Computed values

PtCu3 in Pm-3m, No. 221, (110) biaxial strain, ε = -1% / HSE06 (remark: doubtful) / average electron speed at the Fermi level: 8.248 10⁵ m/s
TiWB2 in Amm2 / PBEsol (remark: doubtful) / average electron speed at the Fermi level: 4.659 10⁵ m/s